DFT results

formula & symmetry & system & method & remark & result & experimental value \\
\hline
GaMo2C MAX phase & - & uniaxially strained by -2% along [1-100] & LAK & - & electronic DOS in a window of about ±0.2 eV centered on the Fermi energy 0.501 states/eV per atom & - \\
tetragonal CrWTa4 & P4/mmm, #123 & - & DFT (PBEsol) & - & C33 333.3 GPa; C44 31.11 GPa; VRH Poisson's ratio 0.399; longitudinal sound velocity v_l (polycrystalline) 4.257 km/s; v_t (polycrystal) 1.746 km/s; Θ_D (elastic) 232.3 K & - \\
In4Al2N5As & P3m1 & - & PET-MAD-S 1.6 (machine-learned potential) & - & G_VRH 48.93 GPa; modulus of elasticity (Hill average) 130.3 GPa; C11 193.3 GPa; C12 97.63 GPa; C13 86.97 GPa; C33 230.5 GPa & - \\
CuAu-ordered InCuS2 & P-4m2, #115 & +3% isotropic strain within the (110) plane & DFT (LDA) & - & theoretical band-gap energy 0.0 eV & unstrained InCuS2 (chalcopyrite, I-42d): band gap 1.55 eV \\
orthorhombic NbVSiGe & Pmm2, #25 & - & PET-MAD-S 1.6 (machine-learned potential) & - & volume per atom 15 A^3/atom & - \\
orthorhombic Ge2N2O & Cmc21, #36 & uniaxially strained by +2% along [010] & BLYP & - & total energy per atom referenced to zero strain 2.293 meV per atom; axial stress under uniaxial loading (tensile positive) 2.402 GPa & - \\
monoclinic SnHfSe2Te2 & C2/m, #12 & - & HSE06+D3(BJ) & - & electronic DOS in a window of about ±0.2 eV centered on the Fermi energy 0.288 states/eV per atom; G_VRH 17.14 GPa; modulus of elasticity (Hill average) 44.61 GPa; VRH Poisson's ratio 0.301; longitudinal sound velocity v_l (polycrystalline) 2.875 km/s; v_t (polycrystal) 1.534 km/s & - \\
trigonal TiTaSiC3 & P3m1, #156 & - & DFT (r2SCAN) & - & electronic DOS in a window of about ±0.2 eV centered on the Fermi energy 0.334 states/eV per atom & - \\
monoclinic CoZr2Si2 & C2/m, #12 & uniaxial [010] strain of +1.6%, laterally clamped & DFT (r2SCAN) & without LO-TO splitting & highest Γ-point phonon frequency 406 cm⁻¹ & - \\
CaZrF6 & C2/m & - & hybrid DFT (HSE06) & - & theoretical direct gap E_g,dir 9.318 eV & - \\
orthorhombic Nb2BC & Amm2, #38 & - & MACE-MPA-0 (machine-learned potential) & without LO-TO splitting & highest Γ-point phonon frequency 567 cm⁻¹ & - \\
rhombohedral Al4BAs5 & R3m, #160 & - & DFT (PBEsol) & - & average electron effective mass 0.10 m_e & - \\